Calculated properties

an extra Ag atom in amorphous La2O3, charge +1, mean over cells
functional: r2SCAN meta-GGA
remark: a learned potential made the glass
Bader net charge qB of Ag at the initial site of the migration path: 0.45 e
total spin magnetic moment at the initial NEB endpoint: 0.0 μB
nearest-neighbor distance of Ag in the initial state of migration: 2.09 Å

hexagonal N₆Ta₅ (P6₃/mcm), Agᵢ defect
functional: r2SCAN meta-GGA
Bader charge on Ag: 0.58 e
atomic magnetic moment of silver: 0 μB
relaxation volume: 11.2 Å³
shortest silver-nitrogen distance: 2.28 Å

zinc-blende CdTe (F-43m), Ag on Cd's site next to interstitial H, charge 0, atom: Ag with 1 H at 2.06 Å and 3 Te at 2.72 Å, part of the defect
functional: r2SCAN meta-GGA
ground-state Bader charge of Ag: 0.13 e

cubic Ni₃Si (Pm3̄m), vacancy-mediated migration of silver, on the Ni sublattice, in a pair with one Ni vacancy
functional: r2SCAN meta-GGA
silver Bader net charge in the minimum-energy state: -0.23 e
local magnetic moment on Ag in the most stable configuration: 0 μB
ground-state relaxation volume: 3.9 Å³
shortest Ag-Ni distance in the lowest-energy state: 2.48 Å
shortest Ag-Si distance in the lowest-energy state: 2.49 Å

Ag_i in amorphous La₂Si₂O₇, q = +1, cell-to-cell mean
functional: r2SCAN meta-GGA
remark: a learned potential made the glass
Bader atomic charge of Ag at the TS of the hop: 0.62 e
total spin magnetic moment at the top of the migration barrier: 0.0 μB
distance from Ag to its nearest atom at the transition state of migration: 2.17 Å
strain energy of the amorphous host at the migration saddle point: 1.14 eV

cubic Cu (Fm3̄m), (111) cleavage through a layer of substitutional Ag on Cu sites, Ag at the cleaved surface after relaxation, Ag areal density 6.03 nm⁻², i.e. 1 per 3 in-plane primitive cells, uncharged cell, interlayer spacing 2.06 Å at the cut
functional: r2SCAN meta-GGA
Bader charge on Ag: -0.11 e
shortest silver-copper distance: 2.559 Å
signed perpendicular distance Δz of Ag above the outermost atom of the host: 0.40 Å

TaN (P-62m), Ag migration by the vacancy mechanism, on Ta's site, paired with a vacancy of Ta
functional: r2SCAN meta-GGA
silver Bader net charge in the minimum-energy state: 0.40 e
local magnetic moment on Ag in the most stable configuration: 0 μB
ground-state relaxation volume: -3.3 Å³
shortest Ag-N distance in the lowest-energy state: 2.35 Å
shortest Ag-Ta distance in the lowest-energy state: 3.04 Å

interstitial Ag in a-SiCN:H with 39 at.% H, q = +1, cell-to-cell mean
functional: r2SCAN meta-GGA
remark: the glass is a bond-switching model
Bader net charge qB of Ag at the initial site of the migration path: 0.55 e
total spin magnetic moment at the initial NEB endpoint: 0.0 μB
nearest-neighbor distance of Ag in the initial state of migration: 2.25 Å
strain energy of the glass in the initial state of migration: 0.42 eV